formula & symmetry & system & theory & remark & E$_f$ [eV] \\
\hline
VW$_5$Mo$_6$ & #71 & neutral molybdenum vacancy (next to 1 V and 7 W), relative to the pure elements, supercell of 24 atoms & hybrid DFT (HSE06) & doubtful: it includes the strain energy of another functional's geometry & 4.27 \\